{"formula": "adsorbate-free Ni(111) surface", "case": "ordered monolayer of the amine C8H19N (R-NH2 → RNH2*, R = octyl), 4.81 molecules per nm², 1 per cell", "xc": "rev-vdW-DF2", "remark": "not checked against measurements; uncertain by about 0.2 μB", "change in the ferromagnetic slab's spin moment on coating [μB per molecule]": -0.2}